First-principles data

bilayer of α-In2Se3 (fourfold side down) on α-In2Se3 (fourfold side up) in AcBbA AbBcA stacking, under a vertical pressure of 0.5 GPa, sites lettered from the bottom, anions in capitals by HSE06-D3(BJ) on r2SCAN+rVV10 geometries (remark: not checked against measurements; a layer's own planes slip at some shifts, so it may keep its form only by symmetry; sensitive to the layer spacing, which this method didn't relax) → energy (enthalpy) relative to AcBbA BcCaB stacking 176.98 meV per unit cell